Computed values

Calculations on the Vac(B)-Si(B) complex in c-boron nitride (charge -1, spin 1/2, about Cs symmetry, nucleus: N with 3 B at 1.47 to 1.48 Å, 2.8 Å from the atom with the most spin, mean of 2 alike) with DD-PBE0 on HSE06 geometries yield an isotropic part of the nitrogen-14 hyperfine tensor of 5.35 MHz, a nitrogen-14 anisotropic hyperfine parameter (A∥ − a)/2 of 2.37 MHz, a quadrupolar coupling constant CQ for nitrogen-14 of -3.04 MHz and a Voronoi spin population of the atom of 0.040 electrons.

With PBEsol on HSE06 geometries, we obtain for the Vac(N)-Si(Al) complex in 2H-aluminum nitride (charge -1, spin 1/2, about Cs symmetry, nucleus: N with 1 Si at 1.87 Å and 3 Al at 1.90 to 1.93 Å, 4.13 Å from the atom with the most spin, mean of 2 alike) an isotropic part of the nitrogen-14 hyperfine tensor of 8.57 MHz, a nitrogen-14 anisotropic hyperfine parameter (A∥ − a)/2 of 0.76 MHz, a quadrupolar coupling constant CQ for nitrogen-14 of 0.95 MHz and a Voronoi spin population of the atom of 0.018 electrons.

Calculations on the Li(Ga)-F(N) complex in wurtzite gallium nitride (charge +1, spin 1/2, about Cs symmetry, nucleus: N with 3 Ga at 1.94 to 1.95 Å and 1 Li at 2.37 Å, with the most spin) with HSE06 hybrid DFT yield an isotropic part of the nitrogen-14 hyperfine tensor of 27.5 MHz, a nitrogen-14 anisotropic hyperfine parameter (A∥ − a)/2 of 35.8 MHz, a quadrupolar coupling constant CQ for nitrogen-14 of 4.38 MHz, an electric field gradient asymmetry parameter of 0.04, a Voronoi spin population of the atom of 0.772 electrons and a s-projected spin magnetization within the atom's PAW sphere of 0.020 electrons.